HSE06 (partly with r2SCAN force constants) + T-matrix and Boltzmann transport predicts that O-site N in indium gallium zinc oxide [R3m] (ordered structure, O site coordinated by 3 Ga and 1 Zn, -1 charge state, electron-phonon scattering neglected, defect concentration 1×10²⁰ cm⁻³) (remark: the same calculation in r2SCAN missed its lab check on dopants that give free carriers; the defect's scattering is probably a little low; the real, disordered material conducts heat much less well) has a mean phonon-defect scattering rate (0.5 THz) of 0.0054 ns⁻¹, a mean phonon-defect scattering rate (1 THz) of 0.079 ns⁻¹, a mean phonon-defect scattering rate (1.5 THz) of 0.39 ns⁻¹, a mean phonon-defect scattering rate (2 THz) of 1.8 ns⁻¹, a mean phonon-defect scattering rate (3 THz) of 18 ns⁻¹ and a mean phonon-defect scattering rate (4 THz) of 15 ns⁻¹. PBEsol (partly with r2SCAN force constants) + T-matrix and Boltzmann transport predicts that the Si interstitial in cubic diamond (carbon) (neutral charge state, spin moment 2 μB, defect density 1×10²⁰ cm⁻³) (remark: the same calculation in r2SCAN missed its lab check; leaves out scattering by the defect's spin or reorientation; from a small supercell, whose images affect the defect strongly) has a mean phonon-defect scattering rate (4 THz) of 0.93 ns⁻¹, a mean phonon-defect scattering rate (6 THz) of 6.7 ns⁻¹, a mean phonon-defect scattering rate (8 THz) of 78 ns⁻¹, a mean phonon-defect scattering rate (12 THz) of 320 ns⁻¹, a mean phonon-defect scattering rate (16 THz) of 220 ns⁻¹ and a mean phonon-defect scattering rate (24 THz) of 130 ns⁻¹. r2SCAN + T-matrix and Boltzmann transport gives Ga-site Si in ZB gallium(III) arsenide (1×10²⁰ cm⁻³ of defects in the +1 charge state, neglecting phonon-carrier scattering) (remark: this method missed its lab check on dopants that give free carriers; the defect's scattering is probably a little low) a mean phonon-defect scattering rate (0.5 THz) of 0.0055 ns⁻¹, a mean phonon-defect scattering rate (1 THz) of 0.11 ns⁻¹, a mean phonon-defect scattering rate (1.5 THz) of 0.84 ns⁻¹, a mean phonon-defect scattering rate (2 THz) of 6.9 ns⁻¹, a mean phonon-defect scattering rate (3 THz) of 46 ns⁻¹ and a mean phonon-defect scattering rate (4 THz) of 4.9 ns⁻¹. HSE06 (partly with r2SCAN force constants) + T-matrix and Boltzmann transport predicts that Mg-site As in B1 magnesia (1×10²⁰ cm⁻³ of defects in the +3 charge state, neglecting phonon-carrier scattering) (remark: the same calculation in r2SCAN missed its lab check on dopants that give free carriers; the defect's scattering is probably a little low) has a mean phonon-defect scattering rate (2 THz) of 1.2 ns⁻¹, a mean phonon-defect scattering rate (3 THz) of 6.6 ns⁻¹, a mean phonon-defect scattering rate (4 THz) of 34 ns⁻¹, a mean phonon-defect scattering rate (6 THz) of 200 ns⁻¹, a mean phonon-defect scattering rate (8 THz) of 140 ns⁻¹ and a mean phonon-defect scattering rate (12 THz) of 190 ns⁻¹. HSE06 (partly with r2SCAN force constants) + T-matrix and Boltzmann transport gives C-site Sc in 4H-silicon carbide [P6₃mc] (4H, C(h) site, q = +1, Sc off-site in an interstitial-vacancy-like geometry, no phonon-carrier scattering, n_def = 1e20 cm⁻³) (remark: the same calculation in r2SCAN missed its lab check on dopants that give free carriers; the defect's scattering is probably a little low; from a small supercell, whose images affect the defect strongly) a mean phonon-defect scattering rate (2 THz) of 0.44 ns⁻¹, a mean phonon-defect scattering rate (3 THz) of 2.7 ns⁻¹, a mean phonon-defect scattering rate (4 THz) of 11 ns⁻¹, a mean phonon-defect scattering rate (6 THz) of 180 ns⁻¹, a mean phonon-defect scattering rate (8 THz) of 250 ns⁻¹ and a mean phonon-defect scattering rate (12 THz) of 220 ns⁻¹. PBEsol (partly with r2SCAN force constants) + T-matrix and Boltzmann transport gives Ga-site Al in β-gallia [C2/m] (tet. Ga position, uncharged, defect conc. 1E20 cm-3) (remark: the same calculation in r2SCAN missed its lab check) a mean phonon-defect scattering rate (1.5 THz) of 0.23 ns⁻¹, a mean phonon-defect scattering rate (2 THz) of 0.95 ns⁻¹, a mean phonon-defect scattering rate (3 THz) of 5.0 ns⁻¹, a mean phonon-defect scattering rate (4 THz) of 20 ns⁻¹ and a mean phonon-defect scattering rate (6 THz) of 55 ns⁻¹. PBEsol (partly with r2SCAN force constants) + T-matrix and Boltzmann transport predicts that Ga-site B in wurtzite gallium(III) nitride [P6₃mc] (N_defect = 1E+20 cm-3, zero defect charge) (remark: the same calculation in r2SCAN missed its lab check; from a small supercell, whose images affect the defect strongly) has a mean phonon-defect scattering rate (1 THz) of 0.053 ns⁻¹, a mean phonon-defect scattering rate (1.5 THz) of 0.26 ns⁻¹, a mean phonon-defect scattering rate (2 THz) of 0.82 ns⁻¹, a mean phonon-defect scattering rate (3 THz) of 4.0 ns⁻¹, a mean phonon-defect scattering rate (4 THz) of 15 ns⁻¹ and a mean phonon-defect scattering rate (6 THz) of 56 ns⁻¹. HSE06 (partly with r2SCAN force constants) + T-matrix and Boltzmann transport predicts that K on Al's site in wurtzite AlN [P63mc] (charge -2, no free-carrier scattering, 1e20 defects/cm³) (remark: the same calculation in r2SCAN missed its lab check on dopants that give free carriers; the defect's scattering is probably a little low) has a mean phonon-defect scattering rate (2 THz) of 2.1 ns⁻¹, a mean phonon-defect scattering rate (3 THz) of 33 ns⁻¹, a mean phonon-defect scattering rate (4 THz) of 410 ns⁻¹, a mean phonon-defect scattering rate (6 THz) of 130 ns⁻¹, a mean phonon-defect scattering rate (8 THz) of 120 ns⁻¹ and a mean phonon-defect scattering rate (12 THz) of 130 ns⁻¹. HSE06 (partly with r2SCAN force constants) + T-matrix and Boltzmann transport gives P-site Sb in zincblende boron phosphide (N_defect = 1E+20 cm-3, zero defect charge) (remark: the same calculation in r2SCAN missed its lab check) a mean phonon-defect scattering rate (1.5 THz) of 0.35 ns⁻¹, a mean phonon-defect scattering rate (2 THz) of 1.3 ns⁻¹, a mean phonon-defect scattering rate (3 THz) of 13 ns⁻¹, a mean phonon-defect scattering rate (4 THz) of 190 ns⁻¹, a mean phonon-defect scattering rate (6 THz) of 110 ns⁻¹ and a mean phonon-defect scattering rate (8 THz) of 82 ns⁻¹. PBEsol (partly with r2SCAN force constants) + T-matrix and Boltzmann transport gives the P vacancy in cubic aluminium phosphide (1×10²⁰ cm⁻³ of defects in the +1 charge state, neglecting phonon-carrier scattering) (remark: the same calculation in r2SCAN missed its lab check on dopants that give free carriers; the defect's scattering is probably a little low; a lower structure may have been missed; this charge state may not be the stable one; rough, as an atom is too loosely held to be harmonic) a mean phonon-defect scattering rate (1 THz) of 2.0 ns⁻¹, a mean phonon-defect scattering rate (1.5 THz) of 47 ns⁻¹, a mean phonon-defect scattering rate (2 THz) of 280 ns⁻¹, a mean phonon-defect scattering rate (3 THz) of 58 ns⁻¹, a mean phonon-defect scattering rate (4 THz) of 90 ns⁻¹ and a mean phonon-defect scattering rate (6 THz) of 130 ns⁻¹. PBEsol (partly with r2SCAN force constants) + T-matrix and Boltzmann transport predicts that B-site P in boron nitride [F4̄3m] (1×10²⁰ cm⁻³ of defects in the +2 charge state, neglecting phonon-carrier scattering) (remark: the same calculation in r2SCAN missed its lab check on dopants that give free carriers; the defect's scattering is probably a little low) has a mean phonon-defect scattering rate (3 THz) of 0.077 ns⁻¹, a mean phonon-defect scattering rate (4 THz) of 0.26 ns⁻¹, a mean phonon-defect scattering rate (6 THz) of 1.7 ns⁻¹, a mean phonon-defect scattering rate (8 THz) of 7.8 ns⁻¹, a mean phonon-defect scattering rate (12 THz) of 120 ns⁻¹ and a mean phonon-defect scattering rate (16 THz) of 85 ns⁻¹. r2SCAN + T-matrix and Boltzmann transport predicts that Zn-site Sb in zincite (zinc(II) oxide) (1×10²⁰ cm⁻³ of defects in the +1 charge state, neglecting phonon-carrier scattering) (remark: this method missed its lab check on dopants that give free carriers; the defect's scattering is probably a little low) has a mean phonon-defect scattering rate (1.5 THz) of 210 ns⁻¹, a mean phonon-defect scattering rate (2 THz) of 110 ns⁻¹, a mean phonon-defect scattering rate (3 THz) of 54 ns⁻¹ and a mean phonon-defect scattering rate (4 THz) of 49 ns⁻¹.